Simulation summary

Si–O bond cleavage by aqueous H2F3⁻ in the low-k organosilicate cluster model Si(OSiH3)2(CH3)-OSiH3 (explicit solvation by 3 further H2O, 1 mol dm⁻³ etchant, by an associative mechanism) was studied in ωB97M-V/SMD//B3LYP-D4 (remark: this method missed its lab check), where its electronic energy of the intermediate relative to the separated reactants (adduct) equals -23.9 kJ/mol. Within ωB97M-V/SMD//B3LYP-D4, H3O⁺-mediated Ga–Sb bond hydrolysis in GaCl2(H2O)–SbH2 (GaSb cluster model) in aqueous solution (3 additional explicit water molecules, 1 M etchant, hydrolysis) (remark: this method missed its lab check; includes the metal's uptake of water; the metal may hold too few waters) is found to have an electronic energy of the intermediate relative to the separated reactants (with the bond whole and no new group other than water on the metal) of -16.2 kJ/mol.